DFT results

Calculations on LaAgMgGa4 (P4/mmm) with PET-OMAD-S (machine-learned potential) yield a lowest optical phonon at the zone centre (negative if imaginary) of 43.41 cm⁻¹.
Calculations on W3MoS4O4 (Pm) with HSE06+D3(BJ) yield a formation energy of -1.4 eV/atom.
With DFT-LDA, we obtain for RbRhS2 (R-3m) an electron effective mass of 0.34 m_e.
With r²SCAN, we obtain for SnGe2Si5 (Pmm2) (under biaxial strain of -1.2% in the (100) plane) a volume of 22 Å³/atom.
With MACE-MPA-0 (machine-learned potential), we obtain for Mg4Au4GaSn3 (P-43m) a bulk modulus of 64 GPa.
With PBEsol+SOC, we obtain for FrLiHgS2 (I-4m2) (remark: doubtful: it includes the strain energy of another functional's geometry) a formation energy of -0.9 eV/atom.
Calculations on NaIrF6 (R-3) with r2SCAN+rVV10 yield a volume of 14 Å³/atom.
With r²SCAN, we obtain for zinc-blende BP (F-43m) (-2.4% uniaxial strain along [001]) an energy relative to the unstrained cell of 7.089 meV/atom and a uniaxial stress, positive in tension of -8.052 GPa.
With GGA-PBEsol, we obtain for In3Ga4SbAs6 (Cm) a formation energy of -0.2 eV/atom.
Calculations on PbCdSn2Sb4 (I-4) with HSE yield a density of states within about 0.2 eV of the Fermi level of 0.175 states/eV per atom.
Calculations on Ga3AlSbAs3 (Pmm2) with DFT-LDA yield a hole mass (harmonic mean over directions) of 0.086 m_e.
With HSE, we obtain for wurtzite ZnO (P63mc) (+2% uniaxial strain along [11-20], other dimensions held) a theoretical smallest direct gap of 2.457 eV, an energy relative to the unstrained cell of 3.111 meV/atom and a uniaxial stress, positive in tension of 4.143 GPa. Measurements on unstrained ZnO (P63mc) find a band gap of 3.2 eV (bulk).
With GGA-PBEsol, we obtain for Ge3As4 (I-43d) (remark: without LO-TO splitting) a highest zone-center phonon of 260 cm-1.
With PBEsol+D3(BJ), we obtain for spinel Mg2SiO4 (uniaxially strained by -1.5% along [111]) an energy relative to the unstrained cell of 2.124 meV/atom and a uniaxial stress, positive in tension of -4.821 GPa.
With HSE, we obtain for BaMg2As2 (P-3m1) (lattice parameters set to BaMg2P2 values) a theoretical smallest direct gap of 2.373 eV.
Calculations on AlInGaAsP2 (C2221) with PET-OMAD-S (machine-learned potential) yield a volume of 23 Å³/atom.
With r²SCAN, we obtain for ZrHfSn (P4/nmm) a resistivity from phonons at 300 K (in the basal plane) of 31.67 μΩ cm, a resistivity from phonons at 300 K (along c) of 146.4 μΩ cm, an electron-phonon coupling constant λ of 0.497 and an electrons' mean free path at 300 K of 3.987 nm.
With MACE-MPA-0 (machine-learned potential), we obtain for Gd5AsSb4 (I4/mmm) a lowest optical phonon at the zone centre (negative if imaginary) of 33.34 cm⁻¹.
Calculations on In2S3 (R-3c) with DFT-LDA yield a lowest optical phonon at the zone centre (negative if imaginary) of 63.85 cm⁻¹.
Calculations on ZrNbMoN3 (P-3m1) with GGA-PBEsol yield a formation energy of -1.2 eV/atom.
With PET-MAD-S 1.6 (machine-learned potential), we obtain for Hf2MoCu (P4/mmm) (remark: without LO-TO splitting) a highest zone-center phonon of 200 cm-1.
With HSE, we obtain for Sn4SiGe5 (Imm2) (under biaxial strain of -3% in the (010) plane) a volume of 26 Å³/atom.
With PBE0, we obtain for LiTaOsGe (F-43m) (lattice parameters set to LiTaOsSi values) a theoretical band gap of 1.9 eV.
Calculations on CaMgO2 (P4/nmm) with r²SCAN yield a volume of 13 Å³/atom.
Calculations on CuInSb (P3m1) (lattice parameters set to AuInSb values) with r²SCAN yield a resistivity times mean free path, ρλ (in the basal plane) of 10.68 10⁻¹⁶ Ω m² and a resistivity times mean free path, ρλ (along c) of 11.04 10⁻¹⁶ Ω m².
With GGA-PBEsol, we obtain for Cd2AlPN4 (Pmn21) a volume of 12 Å³/atom.
Calculations on K2Li2SeTe (P4mm) (uniaxially strained by +2.4% along [110]) with r2SCAN+D3(BJ) yield a theoretical smallest direct gap of 3.090 eV.
Calculations on RhCu2 (Fd-3m) with MS2 (remark: doubtful: it includes the strain energy of another functional's geometry) yield a formation energy of 0.1 eV/atom.
With LC-ωPBE, we obtain for KNaCaSn (F-43m) a theoretical band gap of 4.9 eV.
Calculations on MgZrZn2 (Amm2) with BEEF-vdW yield a formation energy of -0.2 eV/atom.
With r²SCAN, we obtain for La3CuSnSe7 (P63) (uniaxially strained by -3% along [11-20]) (remark: without LO-TO splitting) a highest zone-center phonon of 252 cm-1.
With DSH, we obtain for ZrSiC2 (P3m1) (at p = 10 GPa) a theoretical smallest direct gap of 1.266 eV.